DFT results

| Compound | Symmetry | System | Method | Bandgap computed using the RPBE functional [eV] |
|---|---|---|---|---|
| NaMg2Pd2Pt | P4/mmm | compare: mixture | RPBE | 0.00 |
| monoclinic BeBr$_5$LiPd | Pm, #6 | compare: mixture | RPBE | 0.89 |
| tetragonal Ni$_2$Si$_2$Th | I4/mmm, #139 | compare: structure | RPBE | 0.00 |
| tetragonal SSiTi | P4/nmm, #129 | compare: mixture | RPBE | 0.00 |